Calculated properties

BaScO₃ (Pm-3m, no. 221) / DFT-LDA / density of electronic states g(E) within roughly 0.4 eV on either side of the Fermi level: 0.997 states/eV per atom
GeSbTe₃, atomically thin sheet / r2SCAN meta-GGA / density of electronic states g(E) within roughly 0.4 eV on either side of the Fermi level: 0.477 states/eV per atom
CsKIn₂Pb₂ (P4mm, no. 99) / r2SCAN+SOC (remark: doubtful) / density of electronic states g(E) within roughly 0.4 eV on either side of the Fermi level: 0.214 states/eV per atom
Sc2MoGa5 (I4mm), Zr substituting for Sc, 1 in 8 / N12 / density of electronic states g(E) within roughly 0.4 eV on either side of the Fermi level: 0.450 states/eV per atom
Ca5Mg (P-62m) / OFR2 / density of electronic states g(E) within roughly 0.4 eV on either side of the Fermi level: 1.101 states/eV per atom
ZrTaIr2 (P4/mmm), Au substituting for Ir, 1 in 16 / HSEsol / density of electronic states g(E) within roughly 0.4 eV on either side of the Fermi level: 0.518 states/eV per atom
Li4Pt3Si (R32), Sb substituting for Si, 1 in 4 / rMGGAC / density of electronic states g(E) within roughly 0.4 eV on either side of the Fermi level: 0.262 states/eV per atom
V2Ru3Ir3 (P-6m2), Au substituting for Ir, 1 in 9 / HSE06 hybrid DFT / density of electronic states g(E) within roughly 0.4 eV on either side of the Fermi level: 0.642 states/eV per atom
TiCoSi (P31m, no. 157), Re_Si center (next to 6 Co and 3 Ti), 1 in every 9 substituted / DFT-LDA / density of electronic states g(E) within roughly 0.4 eV on either side of the Fermi level: 0.848 states/eV per atom
La2YSn (P4/mmm) / r2SCAN meta-GGA / density of electronic states g(E) within roughly 0.4 eV on either side of the Fermi level: 1.170 states/eV per atom
Al₄HfZr₂C₆ (R-3m, no. 166) / r2SCAN meta-GGA (remark: doubtful) / density of electronic states g(E) within roughly 0.4 eV on either side of the Fermi level: 0.123 states/eV per atom
La7Pt2Te2 (Imm2) / vdW-DF / density of electronic states g(E) within roughly 0.4 eV on either side of the Fermi level: 1.140 states/eV per atom
La₂Pt₄AlSi₃ (C222, no. 21) / HSE06 hybrid DFT / density of electronic states g(E) within roughly 0.4 eV on either side of the Fermi level: 0.433 states/eV per atom
Sc₂Ga₅Al (Pbam, no. 55), neutral V_Sc center, cell size N_atoms = 32 / DFT-LDA / density of electronic states g(E) within roughly 0.4 eV on either side of the Fermi level: 0.379 states/eV per atom
Y₄Ir₇Ge₆ (Im-3m, no. 229) / r2SCAN meta-GGA / density of electronic states g(E) within roughly 0.4 eV on either side of the Fermi level: 0.348 states/eV per atom
Hf₄Ir₄Co₄ZnIn₃ (P-43m, no. 215) / r2SCAN meta-GGA / density of electronic states g(E) within roughly 0.4 eV on either side of the Fermi level: 0.314 states/eV per atom / spin polarization P close to the Fermi level: 49.02 % / largest single-site spin moment (m_max): 1.233 Bohr magnetons